Crystal  Space group  Method  Mean atoms-in-molecules (AIM) charge on Ba [e]  Mean atoms-in-molecules (AIM) charge on Mn [e]  Mean atoms-in-molecules (AIM) charge on Pu [e]  Mean atoms-in-molecules (AIM) charge on S [e]
PuMnBa3S6  R-3c  r2SCAN+rVV10  1.48  1.28  1.89  -1.27